Calculated properties

intermetallic Fe2Pt5Zn (space group I4/mmm, no. 139); HSE06; D(E) averaged from about 0.2 eV below to about 0.2 eV above E_F: 0.322 states/eV per atom; electron spin polarization in an energy window around E_F: -30.51 %; maximum atom-resolved spin moment: 3.587 μB
intermetallic Fe3CoPtNi7 (space group Pmmm, no. 47), +1% biaxial strain parallel to (001); PBEsol; D(E) averaged from about 0.4 eV below to about 0.4 eV above E_F: 0.854 states/eV per atom; electron spin polarization in an energy window around E_F: -55.49 %; maximum atom-resolved spin moment: 2.899 μB; ΔE vs. the undeformed cell: 1.860 meV/atom; average in-plane stress (σ_xx + σ_yy)/2 (tensile > 0): 2.635 GPa
n-butane (C4H10), -3.6% biaxial strain parallel to (001); HSE06+D3 (remark: doubtful: two programs disagree under rVV10); volume per atom: 7.4 Å3/atom
CaZnSi (space group P63/mmc), -0.75% biaxial strain in the (0001) plane; r2SCAN; theoretical band-gap energy: 0.00 eV
lanthanum indium bismuth selenide (LaIn2BiSe4) (space group P2/m, no. 10), -2.4% biaxial strain parallel to (010); HSE06; theoretical band-gap energy: 0.00 eV
Pb4MgSe3Te2 (space group R-3m, no. 166); HSE06; volume per atom: 29.5 Å3/atom
barium vanadium sulfide (BaVS3) (space group Pm-3m, no. 221); r2SCAN (remark: doubtful); maximum atom-resolved spin moment: 1.213 μB
intermetallic InTaNi2 (space group P4/mmm, no. 123); HSE06; elastic tensor component C13: 105.3 GPa; elastic tensor component C33: 241.4 GPa; elastic tensor component C44: 47.36 GPa; ν_VRH: 0.328; longitudinal wave speed c_L in a polycrystal: 4.579 km s⁻¹; polycrystalline shear wave velocity: 2.315 km s⁻¹
Cr3Au5 (space group Cmmm); optB88-vdW (remark: not the ground state); D(E) averaged from about 0.2 eV below to about 0.2 eV above E_F: 0.611 states/eV per atom; electron spin polarization in an energy window around E_F: 37.56 %; maximum atom-resolved spin moment: 4.003 μB
Be3Hg3SeTe5 (space group P3m1, no. 156); MACE-MPA-0 (machine-learned potential); ΔE_f: -0.21 eV atom⁻¹
La2Pd3PtAgGa3 (space group Cm, no. 8); PBEsol; D(E) averaged from about 0.4 eV below to about 0.4 eV above E_F: 0.556 states/eV per atom
strontium titanium oxide (SrTi3O7) (space group P2_1/m, no. 11), -1% [100] uniaxial strain; r2SCAN; volume per atom: 12.2 Å3/atom
intermetallic Sc4RuPd2Zn (space group R-3m, no. 166); HSEsol; D(E) averaged from about 0.2 eV below to about 0.2 eV above E_F: 0.430 states/eV per atom
magnesium titanium oxide (Mg2TiO4) (space group Imma, no. 74), -1.6% biaxial strain parallel to (010); r2SCAN0; theoretical min. direct gap: 6.202 eV
Zr4Pt4SnGeSi2 (space group Pm, no. 6), -2.4% [001] uniaxial strain; PBE0-1/3; theoretical band-gap energy: 2.42 eV
Au2HPSe4 (space group P1, no. 1); GW (G₀W₀@r2SCAN); theoretical min. direct gap: 2.519 eV
intermetallic Cu5CoPd3Pt (space group Pmm2, no. 25); optPBE-vdW; net spin moment: 0.20 Bohr magnetons per atom
In2BiTe (space group P4/mmm), on the lattice of In2BiSe; r2SCAN+SOC; D(E) averaged from about 0.2 eV below to about 0.2 eV above E_F: 0.340 states/eV per atom; average Fermi velocity: 9.409 10⁵ m/s
Cu5Al4 (space group I4/mmm); SG4 (remark: doubtful: it includes the strain energy of another functional's geometry); ΔE_f: -0.16 eV atom⁻¹
intermetallic FeRhPdMn (space group I-4m2, no. 119), at 9 gigapascals; PBEsol; D(E) averaged from about 0.2 eV below to about 0.2 eV above E_F: 0.778 states/eV per atom; average Fermi velocity: 3.002 10⁵ m/s; maximum atom-resolved spin moment: 3.100 μB
Co4SiGe (space group Pmn21); r2SCAN; volume per atom: 10.9 Å3/atom
ordered Sn3Te0.5Se0.5 (space group Pmm2, no. 25); PBEsol; theoretical band-gap energy: 0.00 eV
intermetallic Ca2VRh3 (space group R-3m, no. 166); PBEsol; density ρ: 7.091 g cm⁻³; average nearest-neighbor distance: 2.639 angstrom; a: 5.545 angstrom; length of lattice vector c: 11.61 angstrom; average distance from the V site to its 6 nearest neighbors: 2.511 angstrom
Lu3CuSiSe7 (space group P6_3, no. 173); N12; orientationally averaged effective hole mass (harmonic average): 0.666 m_e
MgZr3Pt2 (space group P4/mmm); PBEsol (remark: without LO-TO splitting); highest-frequency Γ mode without LO–TO splitting: 281 cm⁻¹
MgBe3S3Se (space group Pmm2, no. 25); LDA; volume per atom: 16.3 Å3/atom
cesium copper bromide (CsCuBr3) (space group I4/mmm, no. 139); MACE-MPA-0 (machine-learned potential); ΔE_f: -1.09 eV atom⁻¹
Sr2NiWO6 (space group I4/m), +1% uniaxial strain along [001]; vdW-DF-cx (remark: doubtful); orientationally averaged effective hole mass (harmonic average): 0.778 m_e
intermetallic Pt5Co2Sn (space group I4/mmm, no. 139); MACE-MPA-0 (machine-learned potential); ΔE_f: -0.20 eV atom⁻¹
bismuth vanadium fluoride (BiVF6) (space group R-3, no. 148); PBEsol; ΔE_f: -2.64 eV atom⁻¹
gadolinium palladium phosphide (GdPd2P2) (space group I4/mmm, no. 139); SevenNet-l3i5 (machine-learned potential); volume per atom: 16.9 Å3/atom
TiTa2SnC4 (space group R3m); PET-OMAD-S (machine-learned potential); elastic tensor component C44: 111.1 GPa; ν_VRH: 0.268; longitudinal wave speed c_L in a polycrystal: 6.292 km s⁻¹; polycrystalline shear wave velocity: 3.542 km s⁻¹; Debye temperature (elastic): 523.6 K